Formula; Space group; Case; Method; Remark; Result; expt.
As2TeO6; Aea2, no. 41; -; r2SCAN; -; electron band mass 0.58 mₑ; -
WV3O8; P2/m, no. 10; -; SCAN; -; "D(E) averaged from about 0.4 eV below to about 0.4 eV above EF 0.353 states/eV per atom; spin polarization near the Fermi level 88.64 %; largest single-site spin moment (m_max) 1.406 μB"; -
coesite (silica); -; -1.6% [001] uniaxial strain; HSE06; doubtful: a label or description may not fit the structure that was computed; calculated band gap 7.72 eV; unstrained SiO2 (phase not stated): band gap 9.0 eV (300 K)
rocksalt yttrium nitride; Fm-3m, no. 225; -1.5% biaxial strain parallel to (111), zero out-of-plane strain; revTPSS; -; "strain energy Es 9.188 meV atom⁻¹; average in-plane normal stress (+ tensile, − compressive) -6.567 GPa"; -
CsLaPbF6; P3, no. 143; P3-ordered, unlike-pair fraction 60%; HSE06; -; atomic volume 17.4 Å³ per atom; -
Mo3S5Te; P3m1; -; rev-vdW-DF2; -; D(E) averaged from about 0.2 eV below to about 0.2 eV above EF 0.385 states/eV per atom; -
VPd3; Pm-3m, no. 221; FM configuration; PBEsol; -; "unit cell dimension a 3.837 Å; calculated density 10.88 g/cm³; mean nearest-neighbour distance 2.713 Å"; -
Pd2Cu2Sn; C2/m; -; rev-vdW-DF2; -; D(E) averaged from about 0.2 eV below to about 0.2 eV above EF 0.392 states/eV per atom; -
Nb2RuCo3; R-3m, no. 166; -; LDA; -; D(E) averaged from about 0.2 eV below to about 0.2 eV above EF 1.507 states/eV per atom; -
Ti2Nb2CN; P3m1, no. 156; -; vdW-DF-C09; -; calculated band gap 0.00 eV; -
CoNi; R-3m, no. 166; external pressure of 9 GPa; r2SCAN; -; "unit cell dimension a 2.422 Å; cell length c 12.05 Å; calculated density 9.576 g/cm³; mean nearest-neighbour distance 2.422 Å; mean Ni-site bond distance (CN = 12) 2.434 Å"; -
NiAgIr3; Cm, no. 8; -; PET-OMat-S (machine-learned potential); -; atomic volume 14.4 Å³ per atom; -